DFT results

Formula  System  Method  Remark  Kinetic energy of the reflected xenon atom [eV]  Xe energy retention on reflection [%]  Angle between the outgoing direction of the reflected Xe and the surface normal [°]  Change in flight direction of the Xe projectile on reflection [°]
bare Pt(111) surface  one impact of a neutral 14.3 eV Xe atom, angle to normal: 45°, impact parameters: 1.31 Å and 1.61 Å (two top-layer Pt atoms), slab temperature: 0 K  r2SCAN molecular dynamics  not checked against measurements; one trajectory, not a mean  7.86  54.9  55  81